* HBr-adsorbed a-InGaZnO4 (0.9 HBr/nm², initially bare surface), surface unit cell of 1.16 nm²: r²SCAN+rVV10 (remark: one patch of a glass that a learned potential made) VBM of the upper half of the slab vs. vacuum -6.96 eV, E_LUMO − E_vac for the upper half of the slab -5.19 eV
* AlN(10-10), with one OH on each top Al and one H on each top N, after adsorbing 8.6 HCl per nm², surface unit cell of 0.93 nm²: HSE06//r²SCAN+rVV10 (remark: a rebuilt layer, which a real surface needn't reach; the starting surface has a lower form) VBM of the upper half of the slab vs. vacuum -7.85 eV, E_LUMO − E_vac for the upper half of the slab -2.64 eV
* α-Al2O3(0001) (initially bare) at a coverage of 15.3 HCl/nm², surface unit cell of 1.37 nm²: r²SCAN+rVV10 (remark: a rebuilt layer, which a real surface needn't reach) VBM of the upper half of the slab vs. vacuum -7.89 eV, E_LUMO − E_vac for the upper half of the slab -2.94 eV
* silicon (111), monolayer chlorine-terminated (one Cl per top Si atom), after 7.8 Cl per nm² are replaced by fluorine, surface unit cell of 1.15 nm²: r²SCAN+rVV10 (remark: this method missed its lab check on level shifts) VBM of the upper half of the slab vs. vacuum -6.68 eV, E_LUMO − E_vac for the upper half of the slab -5.52 eV
* rearranged form of bare β-Ga2O3(010), surface unit cell of 1.37 nm²: HSE06//r²SCAN+rVV10 VBM of the upper half of the slab vs. vacuum -8.12 eV, E_LUMO − E_vac for the upper half of the slab -4.31 eV
* restructured a-Si3N4 with NH2 and NH groups after substituting F for 2.6 NH2 groups per nm², surface unit cell of 1.16 nm²: r²SCAN+rVV10 (remark: one patch of a glass that a learned potential made) VBM of the upper half of the slab vs. vacuum -6.02 eV, E_LUMO − E_vac for the upper half of the slab -1.43 eV
* (-111) surface of monoclinic HfO2, bare at first, then loaded with 10.7 HF per nm², surface unit cell of 1.31 nm²: HSE06//r²SCAN+rVV10 (remark: a rebuilt layer, which a real surface needn't reach) VBM of the upper half of the slab vs. vacuum -8.61 eV, E_LUMO − E_vac for the upper half of the slab -2.57 eV
* MgO(100), starting from the clean surface, with 5.7 O per nm² each exchanged for 2 Cl, surface unit cell of 1.41 nm²: HSE06//r²SCAN+rVV10 (remark: a rebuilt layer, which a real surface needn't reach) VBM of the upper half of the slab vs. vacuum -7.93 eV, E_LUMO − E_vac for the upper half of the slab -2.23 eV